According to DFT (r2SCAN), Fe₃Mn (#139) has a mean Bader charge (Mn) of 0.26 e and a mean Bader charge (Fe) of -0.09 e.
According to DFT (r2SCAN), Ga₄NiCoSc₂ (#38) has a mean Bader charge (Sc) of 1.56 e, a mean Bader charge (Co) of -0.89 e, a mean Bader charge (Ni) of -0.93 e and a mean Bader charge (Ga) of -0.32 e.
According to r2SCAN+rVV10, PtAg₂I₆ (#162) has a mean Bader charge (Ag) of 0.38 e, a mean Bader charge (Pt) of 0.15 e and a mean Bader charge (I) of -0.15 e.
According to r2SCAN+rVV10, Ba₂OSe (#31) has a mean Bader charge (Ba) of 1.44 e, a mean Bader charge (O) of -1.47 e and a mean Bader charge (Se) of -1.41 e.